{"formula": "NbS2 (niobium disulfide)", "case": "sheet, in-plane εxx = εyy = +3%", "xc": "MACE-MPA-0 (machine-learned potential)", "min. optical phonon freq. at Γ (imag. as negative) [cm⁻¹]": 164.8}
{"formula": "1T-palladium ditelluride", "case": "under an applied pressure of 1.5 GPa", "xc": "PBE", "min. optical phonon freq. at Γ (imag. as negative) [cm⁻¹]": 74.04}
{"formula": "MgAgZn2", "sg": "Fm-3m", "case": "at 4 GPa", "xc": "PET-MAD-S 1.6 (machine-learned potential)", "min. optical phonon freq. at Γ (imag. as negative) [cm⁻¹]": 131.4}
{"formula": "L12 Pd3Sn", "case": "under uniaxial strain of +1% in the [111] direction, other dimensions fixed", "xc": "rev-vdW-DF2", "min. optical phonon freq. at Γ (imag. as negative) [cm⁻¹]": 102.0}
{"formula": "In2Al3P5", "sg": "R3m", "xc": "PET-OMat-S (machine-learned potential)", "min. optical phonon freq. at Γ (imag. as negative) [cm⁻¹]": 43.04}
{"formula": "anti-K2NiF4-type OSb2Sr4", "xc": "SevenNet-l3i5+D3(BJ) (machine-learned potential)", "min. optical phonon freq. at Γ (imag. as negative) [cm⁻¹]": -44.38}
{"formula": "Be2Hg2S3Se", "sg": "P3m1, trigonal", "xc": "SevenNet-l3i5 (machine-learned potential)", "min. optical phonon freq. at Γ (imag. as negative) [cm⁻¹]": 23.15}
{"formula": "calcium magnesium antimonide (CaMg2Sb2)", "sg": "P-3m1, trigonal", "case": "uniaxially strained by +1.2% along [1-100]", "xc": "PBE", "min. optical phonon freq. at Γ (imag. as negative) [cm⁻¹]": 74.00}
{"formula": "SiGe", "sg": "I-4m2", "case": "-0.8% biaxial strain in the (001) plane", "xc": "Tersoff (force field)", "min. optical phonon freq. at Γ (imag. as negative) [cm⁻¹]": 145.7}
{"formula": "lanthanum scandium aluminum oxide (La2ScAlO6)", "sg": "P4/mmm, tetragonal", "xc": "PET-OMat-S (machine-learned potential)", "min. optical phonon freq. at Γ (imag. as negative) [cm⁻¹]": -109.5}
{"formula": "tellurium-I", "case": "+1.5% (10-10) biaxial strain, out-of-plane dimension fixed", "xc": "PBE", "min. optical phonon freq. at Γ (imag. as negative) [cm⁻¹]": 77.91}
{"formula": "silver zinc silicide (AgZnSi)", "sg": "P-6m2, hexagonal", "xc": "PET-MAD-S 1.6 (machine-learned potential)", "min. optical phonon freq. at Γ (imag. as negative) [cm⁻¹]": -30.30}
{"formula": "indium scandium oxide (InScO3)", "sg": "P3m1, trigonal", "xc": "SevenNet-0 (machine-learned potential)", "min. optical phonon freq. at Γ (imag. as negative) [cm⁻¹]": 115.6}
{"formula": "Ge4Si3Sn3", "sg": "Cm, monoclinic", "xc": "PET-MAD-S 1.6 (machine-learned potential)", "min. optical phonon freq. at Γ (imag. as negative) [cm⁻¹]": 57.46}
{"formula": "copper aluminum titanium oxide (CuAlTi2O6)", "sg": "R3, rhombohedral", "xc": "MACE-MPA-0 (machine-learned potential)", "min. optical phonon freq. at Γ (imag. as negative) [cm⁻¹]": 76.46}
{"formula": "YScGaN3", "sg": "Imm2", "xc": "PET-OMAD-S (machine-learned potential)", "min. optical phonon freq. at Γ (imag. as negative) [cm⁻¹]": -161.5}
{"formula": "scandium indium nitride (ScInN2)", "sg": "P4/mmm, tetragonal", "case": "under an applied pressure of 3 GPa", "xc": "PBE", "min. optical phonon freq. at Γ (imag. as negative) [cm⁻¹]": 148.9}
{"formula": "magnesium mercury selenide (MgHgSe2)", "sg": "R3m, rhombohedral", "case": "using the MgHgS2 cell parameters", "xc": "SevenNet-l3i5 (machine-learned potential)", "min. optical phonon freq. at Γ (imag. as negative) [cm⁻¹]": 19.28}
{"formula": "CLi4SrTe", "sg": "R3m, rhombohedral", "case": "under an applied pressure of 6 GPa", "xc": "PBE", "min. optical phonon freq. at Γ (imag. as negative) [cm⁻¹]": 81.16}
{"formula": "lead tin zirconium oxide (PbSnZr2O6)", "sg": "P4/mmm, tetragonal", "xc": "SevenNet-0 (machine-learned potential)", "min. optical phonon freq. at Γ (imag. as negative) [cm⁻¹]": -181.4}
{"formula": "gold scandium selenide (AuScSe2)", "sg": "P3m1, trigonal", "xc": "PET-OMAD-S (machine-learned potential)", "min. optical phonon freq. at Γ (imag. as negative) [cm⁻¹]": 62.92}
{"formula": "MoSe2 (molybdenum diselenide)", "case": "sheet", "xc": "PBEsol", "min. optical phonon freq. at Γ (imag. as negative) [cm⁻¹]": 167.9}
{"formula": "MgZn3O4", "sg": "P-4m2", "xc": "MACE-MPA-0 (machine-learned potential)", "min. optical phonon freq. at Γ (imag. as negative) [cm⁻¹]": 103.3}
{"formula": "TiSiO4 (titanium orthosilicate)", "sg": "C2, monoclinic", "xc": "MACE-MPA-0 (machine-learned potential)", "min. optical phonon freq. at Γ (imag. as negative) [cm⁻¹]": 35.11}